Calculated properties

DFT-LDA run on La3Si2C2 (1 0 0) surface in I4/mmm, no. 139, slab thickness = 3.8 Å finished: near-Fermi-level density of states (DOS, window half-width ≈ 0.2 eV) = 0.808 states/eV per atom
DFT (PBEsol) run on lanthanum iron germanide (LaFeGe3) in I4mm, no. 107, (1 0 0) facet, slab thickness = 4.3 Å finished: near-Fermi-level density of states (DOS, window half-width ≈ 0.2 eV) = 0.785 states/eV per atom, degree of spin polarisation around E_F = -51.47 %, largest atomic spin magnetic moment = 2.129 μ_B
optB86b-vdW run on Ni3Sn4 in R-3m, (10-11) surface, 10.5 Å film finished: near-Fermi-level density of states (DOS, window half-width ≈ 0.2 eV) = 0.547 states/eV per atom
HSE06 hybrid DFT run on IrCu intermetallic, (100) surface slab, ≈11-Å-thick layer, film plane {111} in the underlying cubic frame, outermost Cu exchanged for Ag finished: near-Fermi-level density of states (DOS, window half-width ≈ 0.2 eV) = 0.854 states/eV per atom
r²SCAN+rVV10 run on calcium iron cobalt carbide (CaFeCoC2) in I-4m2, no. 119, (1 0 0) facet, slab thickness = 8.5 Å finished: near-Fermi-level density of states (DOS, window half-width ≈ 0.2 eV) = 0.422 states/eV per atom
HSE06 hybrid DFT run on SrCa2Zn2Ga2 intermetallic in R-3m, no. 166, (11-20) facet, slab thickness = 9.0 Å finished: near-Fermi-level density of states (DOS, window half-width ≈ 0.2 eV) = 0.278 states/eV per atom
HISS+SOC run on La3Zn2Al in P4/mmm, (110) surface, 13.0 Å film finished: near-Fermi-level density of states (DOS, window half-width ≈ 0.2 eV) = 0.600 states/eV per atom
HSE06 hybrid DFT run on Sc4AgCu2Ga intermetallic in R-3m, no. 166, (10-10) facet, slab thickness = 4.0 Å finished: near-Fermi-level density of states (DOS, window half-width ≈ 0.2 eV) = 0.685 states/eV per atom
WC run on MgZr2Rh in P4mm, (110) surface, 9.1 Å film finished: near-Fermi-level density of states (DOS, window half-width ≈ 0.2 eV) = 0.852 states/eV per atom
HSE06 hybrid DFT run on Y5SiSe5 (0 1 0) surface in C2/m, no. 12, slab thickness = 8.5 Å finished: near-Fermi-level density of states (DOS, window half-width ≈ 0.2 eV) = 0.303 states/eV per atom
r2SCAN meta-GGA run on Sr3Mg2Al4 in C2/m, (010) surface, 9.6 Å film finished: near-Fermi-level density of states (DOS, window half-width ≈ 0.2 eV) = 0.552 states/eV per atom
r2SCAN meta-GGA run on WCo2Al intermetallic in P4/mmm, no. 123, (1 1 0) facet, slab thickness = 9.6 Å finished: near-Fermi-level density of states (DOS, window half-width ≈ 0.2 eV) = 0.714 states/eV per atom
vdW-DF2 run on TiTaSn intermetallic, (001) surface slab, around 7 angstroms thick, outermost tin swapped out for lead finished: near-Fermi-level density of states (DOS, window half-width ≈ 0.2 eV) = 0.978 states/eV per atom
r2SCAN meta-GGA run on PtNi2CuAl2 intermetallic in P4mm, no. 99 finished: near-Fermi-level density of states (DOS, window half-width ≈ 0.2 eV) = 0.457 states/eV per atom
BEEF-vdW run on zirconium sulfide (Zr2S3) in C2/m, no. 12, (0 1 0) facet, slab thickness = 10.7 Å finished: near-Fermi-level density of states (DOS, window half-width ≈ 0.2 eV) = 0.500 states/eV per atom
OFR2 run on Ru3Ir intermetallic in P-6m2, no. 187 finished: near-Fermi-level density of states (DOS, window half-width ≈ 0.2 eV) = 0.767 states/eV per atom, mean carrier speed at the Fermi energy = 6.044 10⁵ m/s
HSE06 hybrid DFT run on chromium palladium arsenide (CrPdAs) in Pnma, no. 62, (0 1 0) facet, slab thickness = 3.8 Å finished: near-Fermi-level density of states (DOS, window half-width ≈ 0.2 eV) = 0.243 states/eV per atom, degree of spin polarisation around E_F = -12.25 %, largest atomic spin magnetic moment = 3.851 μ_B
DFT (PBEsol) run on SrZnGa intermetallic in Imm2, no. 44, (0 1 0) facet, slab thickness = 11.3 Å (remark: doubtful) finished: near-Fermi-level density of states (DOS, window half-width ≈ 0.2 eV) = 0.504 states/eV per atom
WC run on hafnium molybdenum silicide (HfMoSi4) in P4/mmm, no. 123, (1 1 0) facet, slab thickness = 9.1 Å finished: near-Fermi-level density of states (DOS, window half-width ≈ 0.2 eV) = 0.537 states/eV per atom
r²SCAN+SOC run on zirconium tantalum germanide (Zr2Ta3Ge4) in P21/c, no. 14, (0 1 0) facet, slab thickness = 6.9 Å finished: near-Fermi-level density of states (DOS, window half-width ≈ 0.2 eV) = 0.606 states/eV per atom
MS-PBEl run on strontium gallium silicide (SrGa2Si2) in P-3m1, no. 164 finished: near-Fermi-level density of states (DOS, window half-width ≈ 0.2 eV) = 0.154 states/eV per atom
HSE06 hybrid DFT run on Fe5Si in Cmmm, (010) surface, 17.7 Å film finished: near-Fermi-level density of states (DOS, window half-width ≈ 0.2 eV) = 0.342 states/eV per atom, degree of spin polarisation around E_F = -35.20 %, largest atomic spin magnetic moment = 3.110 μ_B
MVS run on lanthanum platinum borocarbide (LaPt2B2C) in I4/mmm, no. 139, (1 0 0) facet, slab thickness = 3.8 Å finished: near-Fermi-level density of states (DOS, window half-width ≈ 0.2 eV) = 0.332 states/eV per atom
r2SCAN meta-GGA run on Rh3Pd in P4/mmm finished: near-Fermi-level density of states (DOS, window half-width ≈ 0.2 eV) = 1.437 states/eV per atom, mean carrier speed at the Fermi energy = 3.672 10⁵ m/s
DFT (PBEsol) run on CoLaBN (1 0 0) surface in P4/nmm, no. 129, slab thickness = 16.6 Å finished: near-Fermi-level density of states (DOS, window half-width ≈ 0.2 eV) = 0.282 states/eV per atom
r2SCAN meta-GGA run on hafnium titanium tantalum germanide (HfTiTa2Ge2) in I4mm, no. 107 finished: near-Fermi-level density of states (DOS, window half-width ≈ 0.2 eV) = 0.433 states/eV per atom
HSE06 hybrid DFT run on Z phase (CrNbN), (1 1 0) facet, slab thickness = 8.5 Å finished: near-Fermi-level density of states (DOS, window half-width ≈ 0.2 eV) = 0.277 states/eV per atom
r²SCAN+rVV10 run on scandium iron carbide (ScFeC2) in P4/nmm, no. 129, (1 0 0) facet, slab thickness = 6.6 Å finished: near-Fermi-level density of states (DOS, window half-width ≈ 0.2 eV) = 0.327 states/eV per atom, degree of spin polarisation around E_F = -8.20 %, largest atomic spin magnetic moment = 2.882 μ_B
r2SCAN meta-GGA run on Au3Ag4 intermetallic in C2/m, no. 12 finished: near-Fermi-level density of states (DOS, window half-width ≈ 0.2 eV) = 0.255 states/eV per atom
r²SCAN+SOC run on LaRhGa intermetallic in P-62m, no. 189, (10-10) facet, slab thickness = 18.4 Å finished: near-Fermi-level density of states (DOS, window half-width ≈ 0.2 eV) = 0.739 states/eV per atom
vdW-DF-cx run on CoAuIn intermetallic in P3m1, no. 156, (11-20) facet, slab thickness = 8.9 Å finished: near-Fermi-level density of states (DOS, window half-width ≈ 0.2 eV) = 0.880 states/eV per atom, degree of spin polarisation around E_F = -47.90 %, largest atomic spin magnetic moment = 1.558 μ_B
HSE06 hybrid DFT run on Nb4BSi (1 0 1) surface in P4/mcc, no. 124, slab thickness = 3.8 Å finished: near-Fermi-level density of states (DOS, window half-width ≈ 0.2 eV) = 0.554 states/eV per atom